DFT results

DD-RSH-CAM gives a neutral Se vacancy (next to 2 As) in AlAsSe3 [C2/m] (30-atom cell) (remark: doubtful: the cell, or its vacuum, may be too small for this result) a computed maximum bandgap in the neighbourhood of the Fermi energy of 0.482 eV and a computed HOMO-LUMO gap of 0.482 eV.
r2SCAN+D3(BJ) gives substitutional Hg on the B site (Hg_B) in Ga₂BP₃ [Cm] (1 in 6) a computed maximum bandgap in the neighbourhood of the Fermi energy of 1.248 eV and a computed HOMO-LUMO gap of 0.000 eV.